Calculations on the second transition state in the aqueous cleavage of the Ge-Ge bond of Ge(GeH3)3-GeH3 (a cluster model of germanium) by F⁻ with NH4⁺ (3 further explicit waters, etchant at 1 mol/L, its parts already together, direct path with no adduct; at this point: H transfer) with B3LYP-D4/C-PCM yield a Ge-Ge distance (bond to the leaving group) of 3.878 Å and a magnitude of the imaginary frequency of 1458 cm-1.